Calculated properties

Task: estimate the r2SCAN meta-GGA result for AcPd4Al (Cmmm).
Answer: theoretical band-gap energy 0.0 eV

Task: estimate the r2SCAN meta-GGA result for NiRh9Ir2 (P4/mmm).
Answer: theoretical band-gap energy 0.0 eV

Task: estimate the r²SCAN+rVV10 result for K4La3YS8 (R-3m).
Answer: theoretical band-gap energy 2.8 eV

Q: What does r²SCAN+rVV10 give for C5H12CuN2O4 (P-1)?
A: The theoretical band-gap energy is 1.8 eV.

Task: estimate the HSE06 hybrid DFT result for SrIn2Si2O8 (P21/c).
Answer: theoretical band-gap energy 4.4 eV

Task: estimate the GW (G₀W₀@r²SCAN) result for Sr3(BO3)P (P63/mmc).
Answer: theoretical band-gap energy 3.5 eV

Q: What does HSE06 hybrid DFT give for Sr2La2CuTi3O12 (P4/mmm)?
A: The theoretical band-gap energy is 1.4 eV.

Q: What does HSE06 hybrid DFT give for Tl4USe5 (I4/m)?
A: The theoretical band-gap energy is 1.5 eV.

Task: estimate the r2SCAN meta-GGA result for Y5Pd2Ga (I4/mcm).
Answer: theoretical band-gap energy 0.0 eV

Task: estimate the HSE06 hybrid DFT result for YMg2CBi (P4/mmm).
Answer: theoretical band-gap energy 0.0 eV

Q: What does GW (G₀W₀@r²SCAN) give for double perovskite LiBa2ReO6 (Fm-3m)?
A: The theoretical band-gap energy is 3.7 eV.

Task: estimate the HSE06 hybrid DFT result for Mn3ClF5 (Cmmm).
Answer: theoretical band-gap energy 4.4 eV

Task: estimate the r²SCAN+rVV10 result for Sr4Bi2S (I4/mmm).
Answer: theoretical band-gap energy 0.9 eV

Q: What does HSE06 hybrid DFT give for LiZrSbS4 (Imma)?
A: The theoretical band-gap energy is 1.0 eV.

Q: What does HSE06 hybrid DFT give for Sr2SbAs2 (P4/mbm)?
A: The theoretical band-gap energy is 0.0 eV.

Task: estimate the GW (G₀W₀@r²SCAN) result for RbKS (Pnma).
Answer: theoretical band-gap energy 4.4 eV

Task: estimate the HSE06 hybrid DFT result for Np3PS2 (Immm).
Answer: theoretical band-gap energy 0.0 eV

Task: estimate the HSE06 hybrid DFT result for CrGeWO6 (P42nm).
Answer: theoretical band-gap energy 2.0 eV

Q: What does HSE06 hybrid DFT give for CaN2F2 (C2/m)?
A: The theoretical band-gap energy is 8.5 eV.

Q: What does r2SCAN meta-GGA give for V6W2Al (C2/m)?
A: The theoretical band-gap energy is 0.0 eV.

Task: estimate the HSE06 hybrid DFT result for BaYBSe4 (P21/m).
Answer: theoretical band-gap energy 2.1 eV

Task: estimate the HSE06 hybrid DFT result for SrSn3Se4 (Pm).
Answer: theoretical band-gap energy 0.9 eV

Q: What does r2SCAN meta-GGA give for LiRuGa2 (Fm-3m)?
A: The theoretical band-gap energy is 0.0 eV.

Task: estimate the r²SCAN+U result for K4Mn3F10 (I4/mmm).
Answer: theoretical band-gap energy 3.9 eV